According to r²SCAN, a Pd-for-Pt substitution (Pd$_{Pt}$) (site 1 of 2) in rhombohedral Pt$_4$Cu$_3$ (No. 146) (1-in-16 replacement) has a density of states within about 0.4 eV of the Fermi level of 0.764 states/eV per atom.